DFT results

| compound | system | theory | result |
|---|---|---|---|
| gaseous Rh(acac)(chd)⁻ | doublet, anion of: (acetylacetonato)(1,3-cyclohexadiene)rhodium | ωB97X-D3(BJ) | shortest distance from the central rhodium atom to a ligand oxygen atom 2.133 angstrom; longest Rh–O distance from the central atom to a ligand 2.209 angstrom; shortest distance from the central rhodium atom to a ligand carbon atom 2.080 angstrom; longest Rh–C distance from the central atom to a ligand 2.314 angstrom; O–Rh–O interatomic angle 86 deg; smallest O-Rh-chd angle 128 degrees |
| gaseous Rh(acac)(C4H6)⁻ | doublet, anion of: (acetylacetonato)(butadiene)rhodium | ωB97X-D3(BJ) | shortest distance from the central rhodium atom to a ligand oxygen atom 2.134 angstrom; longest Rh–O distance from the central atom to a ligand 2.212 angstrom; shortest distance from the central rhodium atom to a ligand carbon atom 2.083 angstrom; longest Rh–C distance from the central atom to a ligand 2.357 angstrom; smallest C4H6-Rh-O angle 124 degrees; largest C4H6-Rh-O angle 145 degrees |
| gaseous Rh(OMe)2⁻ | triplet, rearranged, anion of: dimethoxorhodium | ωB97X-D3(BJ) | distance between the closest pair of rhodium and oxygen atoms 1.962 angstrom |
| gaseous Rh(thd)(CO)⁻ | doublet, anion of: carbonyl(2,2,6,6-tetramethyl-3,5-heptanedionato)rhodium | ωB97X-D3(BJ) | shortest distance from the central rhodium atom to a ligand oxygen atom 2.155 angstrom; longest Rh–O distance from the central atom to a ligand 2.315 angstrom; Rh–C interatomic distance (central atom to ligand) 1.792 angstrom; minimum C-Rh-O angle 107 deg; maximum C-Rh-O angle 171 deg; O–Rh–O interatomic angle 82 deg |